DFT results

orthorhombic Si4CGe3 (space group Amm2, orthorhombic) | r²SCAN (remark: doubtful) | density of electronic states g(E) within roughly 0.2 eV on either side of the Fermi level 0.097 states/eV per atom